crystal & symmetry & case & method & result & measured \\
\hline
tetragonal GeSc$_{2}$Te$_{4}$ & #119 & - & HSE & calculated band gap 0.8 eV & - \\
orthorhombic VTi$_{3}$N$_{2}$ & #74 & - & PET-OMAD-S (machine-learned potential) & highest zone-centre vibration of the computed cell 669.3 cm⁻¹; energy of mixing from Ti2N and V2N in the P42/mnm structure 9.175 meV/atom & - \\
tetragonal AgPd$_{6}$Hf & #123 & Cu$_{Ag}$, 1 in 4 & HSE & density of states within about 0.4 eV of the Fermi level 0.536 states/eV per atom & - \\
NpSb & Fm-3m & - & GGA-PBEsol & density of states within about 0.4 eV of the Fermi level 3.517 states/eV per atom; spin polarisation near the Fermi level 94.79 %; largest spin moment on one atom 3.603 μB & ordered moment 2.5 μB (for Np, 4.2 K) \\
Fe4Pt4Ni5 & I4/m & - & r²SCAN & formation energy -0.2 eV/atom & - \\
cubic CuAg$_{2}$Mg & #225 & (110)-oriented surface, 4.4 Å film & r²SCAN & calculated band gap 0.0 eV & - \\
stannite-type SnZnCu$_{2}$Se$_{4}$ & - & Au$_{Cu}$, 1 in 8 & M06-SX & calculated gap between filled and empty levels 0.758 eV & - \\
CrAl7 & Fm-3m & neutral Al-on-Cr antisite, 32-atom cell & AM05 & density of states within about 0.4 eV of the Fermi level 0.473 states/eV per atom; spin polarisation near the Fermi level -4.00 %; net spin moment of the cell 8.957 μB; largest spin moment on one atom 2.784 μB & - \\